Calculated properties

Q: What does r²SCAN ΔSCF on r²SCAN+rVV10 geometries give for a surface O atom (bonded to Ga, and to Hf of the adsorbate; level with the adsorbate-free surface's top heavy atom) beside the adsorbed product of the step O-H* + Hf(NMe2)4 → O-Hf(NMe2)3* + HNMe2 on GaAs(110) surface with every topmost Ga capped by one OH and every topmost As by one H (adsorbate coverage of 0.74 per nm²) (remark: its lab check passed, but had no case like this; the surface is metastable, as it has a lower form; the product may have lower forms)?
A: The core-level O 1s binding energy (from the vacuum level of the adsorbate-free surface, calibrated to one measured line) is 534.33 eV.